Calculated properties

tetragonal P42/nmc ZrO2 with La and V substituting 3.12% and 3.12% of the cations, respectively, relaxed lattice parameters and positions (zero stress), one Zr30LaVO64 SQS, no configurational averaging; r2SCAN (remark: not checked against measurements); shortest cell edge in the pseudocubic setting 5.109 Å; intermediate-length cell edge in the pseudocubic setting 5.115 Å; length of the longest pseudocubic cell edge 5.246 Å
amorphous In-Ga-Zn-O (In:Ga:Zn = 1:1:2), Zn atom (bonded to 4 O; 2.57 Å from the defect) at interstitial H (charge -1; as H on metal; nearest metals Ga at 1.6 Å, In at 2.2 Å, Zn at 2.6 Å, Zn at 2.7 Å and Ga at 3.6 Å); r2SCAN (remark: such values missed their lab check; a learned potential made the glass; usually not the lowest form at this charge; includes a lasting rearrangement of the glass); C_Q (e²qQ/h) of ⁶⁷Zn -25.8 MHz; quadrupolar asymmetry 0.43
unsupported (100) nanosheet of 6 cation layers taken from the Pbcn polymorph of GeO2 (isostructural with α-PbO2), Miller indices referred to a 4.3 × 5.3 × 4.8 Å cell, 3 H2O adsorbed per 25 Å² surface cell on each side; one-shot HSE06 on r2SCAN+rVV10 orbitals and geometries (remark: not checked against measurements; some molecules are loosely bound and turn easily; sensitive to the arrangement of H; the k-mesh can miss a band edge); higher of the two faces' vacuum levels minus the valence band edge energy 8.36 eV; ionization energy of the surface with the lower vacuum level 8.27 eV; electron affinity of the surface with the higher vacuum level 3.76 eV; electron affinity relative to the lower of the film's two vacuum levels 3.67 eV; calculated bandgap energy (counting any surface states) 4.60 eV
zincite (ZnO), P replacing O (PO), spin magnetic moments of 1 and 0 μB in charge states +2 and +1, respectively; HSE06 (remark: one charge is never the lowest (negative U); such barriers missed their lab check, and real ones can be far lower); classical electron capture barrier at charge +2 from the configuration coordinate diagram 0.11 eV; Marcus barrier height for electron trapping at the defect with charge +2 0.08 eV; non-radiative hole-capture barrier by Marcus theory, starting from charge state +1 0.02 eV
Al(CH3)2 adsorbed on Al-terminated θ-CuAl2(001) precovered with 2.2 hfac per nm², 1.83 nm² cell, hfac: hexafluoroacetylacetonate; RPBE//rev-vdW-DF2 (remark: the same calculation in rev-vdW-DF2 missed its lab check on clean surfaces; the layer rearranges into a lower form than its reference; the layer has a lower arrangement that the search missed; the search may have missed a lower arrangement of the layer); formation energy relative to Al(s), CH4(g) and H2(g) 1.87 eV
reaction Rh(EtCp)(cod)* + O* → Rh(cyclo[CH2CH2CHCHCH2CHCHCH])(EtCp)* + OH* on Rh(100), cod: 1,5-cyclooctadiene; harmonic transition-state theory on rev-vdW-DF2 (remark: this method missed its lab check on barriers; a bond is so stretched that an adsorbate may be little more than its pieces; a lower path, on which other bonds change too, may exist); log10 of the reverse reaction rate per site in s⁻¹ at unit coverages and 300 °C -16.5
C-type Y2O3, pair made of Zr replacing Y and Zr replacing Y (ZrY–ZrY), charge -1, spin 1/2, on the Y site with 6 O at a mean 2.28 Å and the Y site with 6 O at a mean 2.28 Å, about C1 symmetry, nucleus: O with 1 Zr at 2.17 Å and 3 Y at 2.26 to 2.31 Å, 2.17 Å from the atom with the most spin; HSE06; site-projected net spin of p character (PAW sphere) 0.010 electrons
a-As2Se3, reaction Se-Se + H2 → Se-H + H-Se of one molecule with one Se-Se bond, at one 2.37 Å bond picked for a low product, with the attacked Se bonded to 1 Se and 1 As, and the leaving Se to 1 Se and 1 As at an angle of 97° to the bond; PBE0-D3(BJ) on r2SCAN+rVV10 geometries (remark: the same calculation in r2SCAN+rVV10 missed its lab check on reaction energies; a learned potential made the glass); ΔE_rxn (vs. free molecule + empty glass, negative = favourable) -0.11 eV
Sr-Ge codoped zincblende GaN with 8.33% and 8.33% of the cations replaced, respectively, relaxed lattice parameters and positions (zero stress), one Ga40Sr4Ge4N48 SQS, no configurational averaging; HSE06 on r2SCAN+rVV10 geometries (remark: not checked against measurements); E_VBM − E_VBM(wurtzite), aligned at the anions 0.10 eV; CBM offset from the wurtzite phase with alignment at the anions -0.10 eV
gas-phase silylation Sc(acac)3 + SiH4 → Sc(SiH3)(acac)2 + Hacac, Hacac: acetylacetone (enol), acac: acetylacetonate; PBE0-D3(BJ)//ωB97X-D3(BJ) (remark: not checked against measurements; the saddle lies below the separated products); ΔH‡ (298 K, singlet path, vs. separated reactants) 194.9 kJ/mol
SiO2 on pseudomorphic Si0.75Ge0.25(001) with the in-plane lattice constant of Si, Si dangling bond (backed by two Si and one Ge, a centre of the Pb family) with added O near the interface, at a depth of 0.9 Å in the Si0.75Ge0.25 from interface 1; TASK (remark: one site in one model; shallow levels aren't counted; a lower structure may be missing; the passivant also bonds to other atoms; includes a wider rearrangement of the stack; its rebonding leaves an atom further out short of a bond); stable defect charge at EF − EV = 0, with EV that of Si0.75Ge0.25 0.00 e; q(EF = E_CBM), Si0.75Ge0.25 -1 e
hydroxylated (001) face of monoclinic-phase HfO2 bearing 7.6 bridging OH groups per square nanometer, surface O atom (bonded to 2 Hf; 0.7 Å below the adsorbate-free surface's top heavy atom) beside the adsorbed product of the step O-H* + (O)2Hf(NEtMe)2* → (O)3Hf(NEtMe)* + HNEtMe (earlier: Hf(NEtMe)4 binds at O-H and loses NEtMe as HNEtMe, then the grafted group loses NEtMe as HNEtMe to another O-H), adsorption density 0.95 nm⁻²; r2SCAN ΔSCF on r2SCAN+rVV10 geometries (remark: its lab check passed, but had no case like this; the product may have lower forms); O 1s core-level binding energy (CLBE, from the surface's pre-adsorption vacuum level, aligned to one measured peak) 534.64 eV; EB(O 1s) − EB(substrate O 1s) -0.67 eV; O 1s initial-state shift vs. the substrate line -0.71 eV; final-state contribution to the O 1s core-level shift relative to the substrate peak 0.04 eV
gaseous Fe(CO)4(N2), name: tetracarbonyl(dinitrogen)iron; PBE0-D3(BJ)//ωB97X-D3(BJ) (remark: not checked against measurements); VDE of the anion (dissociated into weakly bound fragments) 2.85 eV
amorphous Ga-Zn oxide (Ga:Zn = 1:5), O atom (of a hydroxyl; neighbours Ga at 1.90 Å (which has 4 O), Zn at 2.19 Å (4 O), Zn at 2.41 Å (4 O); H at 0.991 Å; 0.99 Å from the defect) at interstitial H (charge +1; as a hydroxyl; nearest metals Zn at 2.4 Å, Ga at 2.5 Å, Zn at 2.6 Å, Zn at 2.6 Å and Zn at 2.8 Å); r2SCAN with half a core hole (remark: such values missed their lab check; a learned potential made the glass; includes a lasting rearrangement of the glass); O K-edge absorption onset shift relative to the same atom without the defect 1.17 eV; E_centroid(with defect) − E_centroid(without defect) for the same atom's O K-edge absorption 1.37 eV
ordered Hf0.5Zr0.5O2 (space group No. 7), pair made of F replacing O and H at an interstitial site (F_{O}–H_{i}), on the O sublattice with 1 Hf and 2 Zr neighbours, average bond length 2.11 Å, total magnetization 1 μB for q = +1 and 0 μB for q = 0, in a metastable structure at q = 0; HSE06 (remark: one charge is never the lowest (negative U)); ε(1+/0) − Ev 5.17 eV; Ec − ε(1+/0) 0.45 eV
Si at the Σ3 (112)[1-10] coherent twin boundary in bcc W, boundary loaded with 1.36 solute atoms per nm²; RPBE (remark: the same calculation in r2SCAN missed its lab check); most negative segregation energy among the sites, from the most stable site in bulk W (negative = attractive) -0.36 eV
W self-diffusion along the coherent interface of W(001) with TiN(001), matched at 1:1 surface cells, rotated by 0°, TiN strained by 5.9% and 5.9%; r2SCAN (remark: this method missed its lab check; an idealized interface); activation energy for diffusion along [010] (including any defect formation energy) 5.66 eV; activation energy for diffusion along [-100] (including any defect formation energy) 5.66 eV; minimum activation energy over directions, referenced to bulk diffusion 0.18 eV
bare hexagonal La2O3(0001), band of the symmetric Si-C stretch of CH3 bonded to Si (one mode per cell) at the reacting site after the step SiMe3(NMe2) → SiMe3* + NMe2*, 1.2 nm² cell; rev-vdW-DF2 (remark: the product may have lower forms); average interatomic distance in the bonds that stretch 1.882 Å
amorphous Ga-Zn oxide (Ga:Zn = 2:1), O atom (neighbours Ga at 1.81 Å (which has 4 O), Zn at 1.90 Å (4 O), Zn at 1.90 Å (4 O); 3.13 Å from the defect) at an O vacancy (charge +2; the missing O was bonded to 2 Ga and 2 Zn; nearest metals Ga at 2.1 Å, Zn at 2.2 Å, Ga at 2.4 Å, Ga at 3.5 Å and Zn at 3.5 Å); HSE06 ΔSCF on r2SCAN geometries (remark: not checked against measurements; a learned potential made the glass; includes a lasting rearrangement of the glass; without the cell's charged background, about 0.2 eV higher per unit of positive charge); O 1s binding energy relative to the average for oxygen in the defect-free film -0.53 eV
ZnS cluster model Zn(OH)(H2O)2-SH in the intermediate state of its Zn–S bond-breaking reaction with H3PO4 in water, 3 further explicit waters, etchant at 1 mol/L, a path on which the metal first binds the new group; at this point: with the bond whole and a new group other than water on the metal; ωB97M-V/SMD//B3LYP-D4; Zn-S Wiberg bond order (bond to the leaving group) 0.37; intrinsic atomic orbital (IAO) charge on the Zn center 1.48 e; IAO charge on the leaving S -0.77 e
amorphous In-Zn-O with In:Zn = 1:3, Zn atom (bonded to 5 O; to 4 O without the defect; 3.83 Å from the defect) at an O vacancy with one H 3.7 Å away (charge -1; as H on metal; the missing O was bonded to 4 Zn; the metals nearest to the vacant site are Zn at 1.3 Å, Zn at 1.7 Å, Zn at 1.7 Å, Zn at 2.8 Å and In at 3.3 Å); r2SCAN (remark: not checked against measurements; a learned potential made the glass; it may ionize in a larger cell; metals trap two of the electrons, and in HSE06 such forms are almost never as stable as charge +1; includes a lasting rearrangement of the glass; without the cell's charged background, about 0.2 eV higher per unit of positive charge; with the core hole its sign may differ); initial-state ΔBE(Zn 1s) vs. the Zn mean in the defect-free film -0.34 eV; initial-state Zn 1s core-level binding energy shift relative to the same atom in the defect-free structure -0.27 eV
WN (space group No. 221), Fe at an interstitial site (Fe_{i}); optB86b-vdW on r2SCAN geometries (remark: not checked against measurements); solution energy of Fe relative to bulk Fe 0.39 eV
F abstraction from ZrF4* by adsorbed Al(N(CH3)2)2, giving Al(N(CH3)2)2F* and ZrF3*, on D023-structured ZrAl3(110) with Al termination; RPBE//rev-vdW-DF2 (remark: this method puts whole depositions too far uphill); reaction energy with each species adsorbed separately 0.29 eV
the aqueous cleavage of the Si-N bond of Si(NHSiH3)3-NH2 (a cluster model of silicon nitride) by HO2⁻ (keeping its O-O bond), 3 further explicit waters, etchant at 1 mol/L, associative path; ωB97M-V/SMD//B3LYP-D4 (remark: this method missed its lab check; the change with temperature is unreliable; ωB97M-V's Si-N barriers are far below those from measured etch rates); maximum Gibbs energy rise from the reactants or any minimum to a later transition state at 80 °C 57.0 kJ/mol; log10 of the reaction rate per bond in 1/s from the Eyring equation at 80 °C with 1 M etchant 4.4
(101) surface of α-cristobalite SiO2 with 4.9 Q³ silanols/nm², gain peak (mostly the O-H stretch of OH bonded to Si) in the infrared difference spectrum (after less before, reacting groups only, field normal to the surface, 20 cm-1 line width) of the step O-HfCl3* + H → O-HfCl2* + HCl (earlier: HfCl4 binds at O-H and loses Cl as HCl), computational cell 1.6 nm² in area; r2SCAN+rVV10 (remark: not checked against measurements; the product may have lower forms); increase in infrared intensity per cell (equivalent single line of the same height) 44 km/mol
O dangling bond (backed by one Si) with added F near the interface of SiO2 on the polar faces of 4H-SiC, depth 3.3 Å from interface 1 into amorphous SiO2, 4H-SiC Si face (0001); r2SCAN (remark: one site in one model; a lower structure may be missing; the passivant doesn't stay bonded at the defect; the defect moves or rebonds away from this site; its depth differs with its charge; the same calculation in HSE06 missed its lab check); position of the -1/-2 charge transition level relative to the valence-band maximum of 4H-SiC 2.54 eV
borophosphosilicate glass with a 3:2:14 molar ratio of boron to phosphorus to silicon (model composition Si28B6P4O75), reaction P=O + H2 → P(H)-OH of one molecule with one P=O bond, at one 1.46 Å bond picked for a low transition state, with the attacked P bonded to O at 1.46, O at 1.55, O at 1.57 and O at 1.57 Å, and the double bond's O to 1 P; r2SCAN+rVV10 (remark: not checked against measurements; the glass is a bond-switching model); energy of the pre-reaction complex relative to the gas-phase molecule and the bare glass 0.21 eV
silicon-doped γ-InSe, R3m, with Si substituting for 6.25% of the In atoms (1.1×10²¹ /cm³), bulk layered material, dopants in the neutral charge state, periodically repeated, on the site beside 3 Se and 1 In above the midplane of its layer (along z), pristine-host r2SCAN+rVV10 cell, 3m point symmetry, without SOC; r2SCAN on r2SCAN+rVV10 geometries (remark: the same calculation in HSE06 missed its lab check; another form is close in energy, and other methods may prefer it; the sampled k-points may miss some valleys); optical band gap widening (undoped host, same electron concentration, jellium background) 0.974 eV; optical effective mass m*_opt of the dopant-free host with as many extra electrons and a uniform neutralizing background 0.402 m₀; bare free-carrier plasmon energy of the impurity-free host with the same number of added electrons in jellium 1.91 eV
Ru(0001), with a quarter layer of O in hcp hollows (2×2), band of the C-C stretch of CH bonded to two C and Ru (mixed with the bend of CH bonded to two C and Ru; skeletal bend at Ru bonded to two C and 9 Ru; the 4th highest in wavenumber of 4 such; one mode per cell) at the reacting site after the step RuCp2 → Ru(C5H5)* + C5H5*, 1.0 nm² cell; PBEsol (remark: not checked against measurements; the product may have lower forms); infrared intensity I⊥ (per cell, field perpendicular to the surface plane) 0.0 km/mol
a-Al2O3 (7.2 OH/nm²), surface Al atom (bonded to 4 O, and to O of the adsorbate; 1.8 Å below the adsorbate-free surface's top heavy atom) beside intact adsorbed Hf(OiPr)4, adsorption density 0.45 nm⁻²; r2SCAN+rVV10 (remark: one small patch, and a learned potential made the glass; the surface is metastable, as it has a lower form); shortest Al-O bond distance 1.82 Å; longest Al–O bond 1.94 Å; distance from surface Al to the bonded O atom of the adsorbate 1.84 Å
O-vacancy defect near the interface of an amorphous HfO2 film on amorphous In2O3, d = 5.4 Å from interface 1 into a-HfO2, local coordination 2 × Hf; HSE06 (remark: one site in one model; one charge is only metastable; a nearby site is lower; a lower state of another sort isn't counted; not converged with the cell's size; a lower structure may be missing; this method missed its lab check); (+2/0) charge transition level above the VBM of amorphous HfO2 3.59 eV; Ec − E(+2/0), amorphous HfO2 1.96 eV
gas-phase ligand exchange Ir(EtCp)(cod) + AlH3 → IrH(cod) + AlH2(EtCp), cod: 1,5-cyclooctadiene; PW6B95-D3(BJ) on a saddle from the learned potential OrbMol-v2 (remark: not checked against measurements; DFT didn't confirm this saddle); saddle-point electronic energy relative to the reactant asymptote on the singlet PES (step 2 of 2) -82.9 kJ/mol